VRu5Co4 (P4/mmm), on the lattice of VFe5Co4; DFT (PBEsol); theoretical band gap 0.00 eV
orthorhombic SiS2, uniaxial [010] strain of -2.25%; DFT-LDA; hole mass (harmonic mean over directions) 1.432 m_e